Simulation summary

| formula | symmetry | system | method | remark | result |
|---|---|---|---|---|---|
| Ba₂Pt₆BGe | R3̄m, #166 | O_B defect, 1-in-4 replacement | DFT (PBEsol) | - | ΔE_sub 0.02 eV |
| AlB2-type HfB₂ | P6/mmm, #191 | W_Hf defect, 1-in-8 replacement | PET-MAD-S 1.6 (machine-learned potential) | - | ΔE_sub 2.19 eV |
| ZnVO₃ | Cmcm, #63 | - | PET-OMat-S (machine-learned potential) | without LO-TO splitting | highest phonon wavenumber at q = 0 (without LO–TO splitting) 936 cm⁻¹ |
| Sr₂Zn₃O₅ | Immm, #71 | - | DFT (PBEsol) | - | average electron effective mass 0.28 m_e |
| PdZn₇ | Fm3̄m, #225 | Li_Pd defect, 1-in-4 replacement | DFT (PBEsol) | - | average DOS within approximately ±0.4 eV of the Fermi level 0.284 states/eV per atom |
| RbTlS₅ | Cm, #8 | Cl_S defect (site 3 of 3), 1-in-20 replacement | r2SCAN meta-GGA | - | calculated HOMO-LUMO energy gap ΔEHL 0.496 eV |
| InNiSb | F4̄3m, #216 | Sb_Ni× defect, cell size N_atoms = 24 | optB88-vdW | doubtful | average DOS within approximately ±0.4 eV of the Fermi level 0.458 states/eV per atom |
| ZnAlAsSe | R3m, #160 | (112̄0) surface, 8.0 Å thick | HSE12s | doubtful: it includes the strain energy of another functional's geometry | E_surf 0.61 J/m2 |